## cadmium mercury telluride (CdHgTe2) [P3m1]
PBEsol results
cell volume per atom: 34.4 Å³/atom

## CdZn4Se3Te2 (11-20) [R3m], 6.2 Å thick film
optB88-vdW results
remark: doubtful: it includes the strain energy of another functional's geometry
γ_surf: 0.44 J m⁻²

## t-Te, v_Te×, relative to the pure elements, supercell of 27 atoms
PBE+D4 results
remark: doubtful: it includes the strain energy of another functional's geometry
E_form: 1.03 eV
expt.: Te (P3121): vacancy formation energy 0.8 eV (single crystal, approximate, from quenched-in acceptor concentration attributed to vacancies, quenching)

## WGeSi (1 1 0) [I4mm], 9.2 Å thick film
rev-vdW-DF2 results
remark: doubtful: it includes the strain energy of another functional's geometry
γ_surf: 2.22 J m⁻²

## TiGe3O8 [P3m1]
LDA results
cell volume per atom: 20.9 Å³/atom

## niobium sulfide (NbS2), v_Nb× in a sheet, 36-atom host supercell
PBE results
E_vac − EF: 6.11 eV

## Ag4AlIn3 [P-6m2]
PBE results
ΔHf: 0.03 eV atom⁻¹

## As2Se3 [C2/m], two-dimensional crystal, 1L
PET-OMAD-S (machine-learned potential) results
remark: doubtful: it includes the strain energy of another functional's geometry
ΔHf: -0.09 eV atom⁻¹

## WC-type NbN (11-20), 8.8 Å thick film
AM05 results
E_vac − EF: 3.98 eV
expt.: NbN (phase not stated): work function 3.92 eV

## Ge5SiP6 [Cm], two-dimensional crystal, 2-layer
PBE+D3 results
EA: 4.17 eV

## YNbO4 [P2/c], Ca substituting for Y, 1 in 4
PBEsol results
length of lattice vector a: 5.087 Å
b-axis length: 5.417 Å
cell length c: 5.303 Å
⟨d⟩ from the doped site to its 8 NNs: 2.410 Å
change in cell volume per atom: 0.905 %

## BaSrTi2O6 [P4mm], neutral Ti vacancy (6-fold site), 30-atom cell
rev-vdW-DF2 results
remark: doubtful: the moment doesn't fit the electron count, so bands are partly filled on this k-mesh
total spin magnetic moment of the cell: 3.874 μB
largest local spin magnetic moment μ_spin: 0.430 μB

## HfTa2Mo3C6 [Pm]
PBEsol results
mean interatomic distance between molybdenum and its 6 nearest neighbouring atoms: 2.200 Å

## Ru-Al compound Ru2Al3 [I4/mmm]
r²SCAN results
average DOS within approximately ±0.4 eV of the Fermi level: 0.277 states/eV per atom

## Ru-Ni-Al compound RuNiAl2 [P4/mmm], (1 1 0) surface plane, 12.6 Å thick film
PET-OMat-S (machine-learned potential) results
γ_surf: 1.88 J m⁻²

## magnesium tin lead oxide (Mg4SnPbO8) [F-43m]
PBE results
isotropic shear modulus μ (Hill approximation): 59.13 GPa
Young's modulus E in the Hill approximation: 154.5 GPa
maximum phonon frequency at Γ (simulation cell): 648.3 cm^-1
energy of mixing ΔE_mix (reference states: Mg2PbO4 and Mg2SnO4, both in space group Fd-3m): 3.888 meV atom⁻¹
Hill-averaged Poisson ratio: 0.306
polycrystalline P-wave velocity: 6.229 km s⁻¹

## hafnium zirconium vanadium nitride (HfZrVN3) [P3m1]
PET-OMat-S (machine-learned potential) results
remark: without LO-TO splitting
highest-frequency Γ mode without LO–TO splitting: 535 cm^-1

## lanthanum scandium indium nitride (LaSc4InN6) [C2/m]
r²SCAN results
length of lattice vector a: 5.682 Å
b-axis length: 10.15 Å
cell length c: 5.664 Å
density: 5.548 g cm⁻³
mean NN distance: 2.213 Å
mean interatomic distance between indium and its 2 nearest neighbouring atoms: 2.198 Å

## titanium chromium antimonide (TiCrSb2), slab model of the (10-10) surface, ~14 Å thick
r²SCAN results
remark: doubtful
magnetization M: 0.64 μ_B/atom

## CaSO4 (1 1 0) [F-43m], 12.0 Å thick film
PBEsol results
computed min. direct gap: 4.901 eV

## CsRbH4P2O8 [Pm]
PBE results
density: 2.881 g cm⁻³
mean NN distance: 1.474 Å
length of lattice vector a: 4.957 Å
b-axis length: 6.361 Å
cell length c: 7.858 Å
lattice parameter β (conventional cell): 106.4 °

## C14 CaMg2
r2SCAN+D4 results
average DOS within approximately ±0.4 eV of the Fermi level: 0.598 states/eV per atom

## epsilon-FeSi (0 0 1), 8.8 Å thick film
PBEsol results
remark: doubtful
E_vac − EF: 4.65 eV

## RuRhAl2 [P4/mmm], neutral Rh-on-Ru antisite, 32-atom cell, from the pure elements
revTPSS results
remark: doubtful: it includes the strain energy of another functional's geometry
E_form: -1.05 eV